We ran HSE06 on r2SCAN geometries on an O atom (bonded to 1 In, 1 Ga and 2 Zn; 3.48 Å from the defect) at interstitial H (charge +1; as a hydroxyl; nearest metals Ga at 2.5 Å, Ga at 2.6 Å, Zn at 2.6 Å, In at 2.7 Å and Ga at 2.9 Å) in amorphous InGaZnO4 of low density (5.24 g/cm³) (remark: such values missed their lab check; a learned potential made the glass; the sign means little, as η is near 1) and found that its ¹⁷O quadrupolar coupling constant C_Q is 3.32 MHz.